Ag$_{16}$Cu$_{8}$PdO$_{32}$P$_{7}$ (P1, #1), (110) surface by r2SCAN (remark: perhaps lowered by a distortion) => surface energy per unit area 0.47 J/m^2
Zr$_{5}$Sb$_{3}$Se (P6$_{3}$/mcm, #193), (11-22) surface by r2SCAN => surface energy per unit area 0.89 J/m^2
Sr3MnN3 (P63/m), (10-12) surface by r2SCAN => surface energy per unit area 0.78 J/m^2
Mn$_{16}$GeSi$_{15}$O$_{48}$ (P1, #1), (11-1) surface by r2SCAN+U => surface energy per unit area 0.86 J/m^2
Ru5Rh7 (Cmmm), (041) surface by RPBE => surface energy per unit area 2.23 J/m^2
Sr$_{4}$CuGa$_{3}$ intermetallic (Pmm2, #25), (001) surface by r2SCAN => surface energy per unit area 0.39 J/m^2
GaMgAg$_{2}$F$_{7}$ weberite, (110) surface by r2SCAN => surface energy per unit area 0.67 J/m^2
In$_{7}$WSe$_{20}$ (indium tungsten selenide) (P1, #1), (110) surface by r2SCAN+rVV10 => surface energy per unit area 0.21 J/m^2
TaRhSi (tantalum rhodium silicide) (Pnma, #62), (012) surface by r2SCAN => surface energy per unit area 2.70 J/m^2
MgIrSi (magnesium iridium silicide) (Pnma, #62), (001) surface by r2SCAN => surface energy per unit area 1.49 J/m^2
tetragonal copper cadmium germanium selenide, (001) surface by r2SCAN (remark: may be polar) => surface energy per unit area 0.92 J/m^2
Zr$_{3}$AlN (zirconium aluminum nitride) (Cmcm, #63), (010) surface by r2SCAN+rVV10 => surface energy per unit area 2.24 J/m^2
Zr$_{4}$O (zirconium oxide) (R-3, #148), (10-14) surface by r2SCAN => surface energy per unit area 1.99 J/m^2
Fe$_{3}$GaAl$_{2}$ intermetallic (P6$_{3}$/mmc, #194), (10-11) surface by r2SCAN => surface energy per unit area 1.65 J/m^2
Ti$_{4}$Bi$_{2}$NaKO$_{12}$ (Amm2, #38), (001) surface by r2SCAN (remark: may be polar) => surface energy per unit area 0.86 J/m^2
In$_{2}$Ag$_{2}$SeS$_{3}$ (C2, #5), (101) surface by r2SCAN+rVV10 => surface energy per unit area 0.57 J/m^2
Zr$_{3}$InC (zirconium indium carbide) (Cmcm, #63), (010) surface by r2SCAN => surface energy per unit area 1.62 J/m^2
Zr$_{2}$CuGe$_{4}$ (zirconium copper germanide) (Cmcm, #63), (151) surface by r2SCAN => surface energy per unit area 1.52 J/m^2
LaIr2Ge2 (P4/nmm), (113) surface by r2SCAN+rVV10 => surface energy per unit area 1.75 J/m^2
La$_{2}$MgNi$_{2}$ intermetallic (P4/mbm, #127), (211) surface, no spin by r2SCAN => surface energy per unit area 0.93 J/m^2
normal spinel magnesium thioindate, (210) surface by r2SCAN => surface energy per unit area 0.58 J/m^2
Cu$_{2}$Mo$_{3}$Se$_{4}$ (copper molybdenum selenide) (P-1, #2), (1-10) surface by r2SCAN => surface energy per unit area 0.33 J/m^2
Sr$_{2}$Ni$_{9}$Ga intermetallic (Cmmm, #65), (010) surface by r2SCAN => surface energy per unit area 1.38 J/m^2
Lu2IrIn (Fm-3m), (331) surface by r2SCAN => surface energy per unit area 1.03 J/m^2